Q: What does r²SCAN give for cubic TiO2 [Fm-3m]?
A: The ρ is 4.789 g/cm^3, the average distance from each atom to its closest neighbor is 2.080 Å, the a is 4.803 Å and the ⟨d⟩ from the Ti site to its 8 NNs is 2.080 Å.
Experimentally, TiO2 (tetragonal) has a density of 4.26 g/cm³ (colourless tetragonal form).

Task: estimate the GGA-PBE result for trigonal AuCuBr2 [P3m1].
Answer: ρ 6.512 g/cm^3, average distance from each atom to its closest neighbor 2.483 Å, a 4.114 Å, length of lattice vector c 7.312 Å and average first-shell bond length around the Br site 2.516 Å

Task: estimate the DFT-LDA result for cubic RbMgF3 [Pm-3m].
Answer: ρ 4.394 g/cm^3, average distance from each atom to its closest neighbor 2.155 Å, a 3.979 Å and ⟨d⟩ from the Mg site to its 6 NNs 1.990 Å

Q: What does GGA-PBEsol give for cubic CsPbI3 [Pm-3m]?
A: The ρ is 4.929 g/cm^3, the average distance from each atom to its closest neighbor is 3.378 Å, the a is 6.239 Å and the ⟨d⟩ from the Cs site to its 12 NNs is 4.412 Å.
In the lab, it shows a = 6.289 Å (cubic perovskite).